- InTa6C3Se6 [P31m]: r2SCAN meta-GGA magnetic moment 0.00 μB/atom